At the HSE06 ΔSCF on r2SCAN geometries level, a Zn atom (neighbours O at 1.80, 1.86 and 2.05 Å; nearest metal Zn at 3.01 Å; 2.32 Å from the defect) at an O vacancy (charge +2; the missing O was bonded to 1 In and 3 Zn; nearest metals Zn at 2.3 Å, Zn at 2.3 Å, Zn at 2.5 Å, In at 2.5 Å and Zn at 3.1 Å) in indium zinc oxide (amorphous, 1 In per 3 Zn) (remark: not checked against measurements; a learned potential made the glass; includes a lasting rearrangement of the glass; without the cell's charged background, about 0.2 eV higher per unit of positive charge) shows a Zn 2p core-level binding energy shift relative to the Zn average in the defect-free film of 0.57 eV.

According to LAK ΔSCF on r2SCAN geometries, a Zn atom (with a share of the trapped electrons; neighbours O at 1.95, 2.08 and 2.13 Å; nearest metal Ga at 2.40 Å; 1.39 Å from the defect) at an O vacancy (charge 0; the missing O was bonded to 2 Ga and 1 Zn; nearest metals Zn at 1.4 Å, Ga at 1.7 Å, Ga at 3.0 Å, Ga at 3.1 Å and Ga at 3.4 Å) in gallium zinc oxide (amorphous, 1 Ga per 1 Zn) (remark: not checked against measurements; a learned potential made the glass) has a Zn 2p core-level binding energy shift relative to the Zn average in the defect-free film of -0.27 eV.

According to HSE06 ΔSCF on r2SCAN geometries, a Zn atom (neighbours O at 1.96, 1.97, 2.00 and 2.04 Å; nearest metal Zn at 2.68 Å) in amorphous indium gallium zinc oxide with an atomic ratio of In:Ga:Zn = 1:3:6 (defect-free, melt-quenched sample 6) (remark: not checked against measurements; a learned potential made the glass) has a Zn 2p core-level binding energy shift relative to the Zn average in the defect-free film of 0.00 eV.

At the r2SCAN ΔSCF level, a Zn atom (with a share of the trapped electrons; neighbours O at 2.01, 2.04 and 2.14 Å; nearest metal In at 2.67 Å; 4.14 Å from the defect) at an O vacancy holding one H (charge -1; as H on metal; the missing O was bonded to 3 In; nearest metals In at 2.1 Å, In at 2.6 Å, In at 2.6 Å, Ga at 2.6 Å and Ga at 3.1 Å) in amorphous indium gallium zinc oxide with an atomic ratio of In:Ga:Zn = 2:1:3 (remark: not checked against measurements; a learned potential made the glass; the structure isn't a minimum in HSE06; it may ionize in a larger cell; metals trap two of the electrons, and in HSE06 such forms are almost never as stable as charge +1; without the cell's charged background, about 0.2 eV higher per unit of positive charge) shows a Zn 2p core-level binding energy shift relative to the Zn average in the defect-free film of -0.35 eV.

According to r2SCAN ΔSCF, a Zn atom (neighbours O at 1.92, 1.94, 1.96 and 2.09 Å; nearest metal Zn at 2.97 Å; 2.47 Å from the defect) at interstitial H (charge +1; as a hydroxyl; nearest metals Zn at 2.4 Å, Zn at 2.5 Å, Zn at 2.5 Å, In at 2.8 Å and Zn at 2.9 Å) in indium zinc oxide (amorphous, 2 In per 1 Zn) (remark: not checked against measurements; a learned potential made the glass; without the cell's charged background, about 0.2 eV higher per unit of positive charge) has a Zn 2p core-level binding energy shift relative to the Zn average in the defect-free film of 0.25 eV.

According to LAK ΔSCF on r2SCAN geometries, a Zn atom (with a share of the trapped electrons; neighbours O at 1.94, 1.96 and 2.06 Å; nearest metal In at 2.65 Å; 4.12 Å from the defect) at interstitial H (charge -1; as a hydroxyl; nearest metals In at 2.5 Å, In at 2.6 Å, In at 2.6 Å, In at 2.8 Å and In at 2.9 Å) in indium zinc oxide (amorphous, 5 In per 1 Zn) (remark: not checked against measurements; a learned potential made the glass; it may ionize in a larger cell; metals trap two of the electrons, and in HSE06 such forms are almost never as stable as charge +1; without the cell's charged background, about 0.2 eV higher per unit of positive charge) has a Zn 2p core-level binding energy shift relative to the Zn average in the defect-free film of -0.21 eV.

At the HSE06 ΔSCF on r2SCAN geometries level, a Zn atom (neighbours O at 1.93, 1.97 and 2.20 Å; H at 1.59 Å; nearest metal Zn at 2.78 Å; 1.59 Å from the defect) at an O vacancy with one H 2.2 Å away (charge -1; as H on metal; the missing O was bonded to 2 In and 1 Zn; the metals nearest to the vacant site are In at 1.6 Å, In at 1.8 Å, Zn at 2.3 Å, In at 3.2 Å and In at 3.3 Å) in amorphous In-Zn oxide (In:Zn = 1:1) (remark: not checked against measurements; a learned potential made the glass; the structure isn't a minimum in HSE06; it may ionize in a larger cell; metals trap two of the electrons, and in HSE06 such forms are almost never as stable as charge +1; without the cell's charged background, about 0.2 eV higher per unit of positive charge) shows a Zn 2p core-level binding energy shift relative to the Zn average in the defect-free film of 0.30 eV.

At the r2SCAN ΔSCF level, a Zn atom (neighbours O at 1.94 and 2.13 Å; H at 1.70 Å; nearest metal Zn at 2.43 Å; 1.61 Å from the defect) at an O vacancy with one H 2.4 Å away (charge -1; as H on metal; the missing O was bonded to 4 Zn; the metals nearest to the vacant site are Zn at 1.6 Å, Zn at 1.6 Å, Zn at 1.8 Å, Zn at 2.3 Å and Zn at 3.2 Å) in gallium zinc oxide (amorphous, 1 Ga per 5 Zn) (remark: not checked against measurements; a learned potential made the glass; the structure isn't a minimum in HSE06; it may ionize in a larger cell; metals trap two of the electrons, and in HSE06 such forms are almost never as stable as charge +1; without the cell's charged background, about 0.2 eV higher per unit of positive charge) shows a Zn 2p core-level binding energy shift relative to the Zn average in the defect-free film of -0.10 eV.